* a stack of WSe2, MoSe2 and WSe2 (bottom to top) in AbA CaC AbA stacking, sites lettered from the bottom, anions in capitals, strained to a common lattice: rev-vdW-DF2 (remark: not checked against measurements; sensitive to the choice of valence shells) interlayer binding energy per interface 22.46 meV/Å^2
* AbA BcB CaC AbA BcB CaC homostructure of 6 MoSe₂ layers, sites lettered from the bottom, anions in capitals: optB86b-vdW (remark: not checked against measurements; sensitive to the choice of valence shells) interlayer binding energy per interface 24.98 meV/Å^2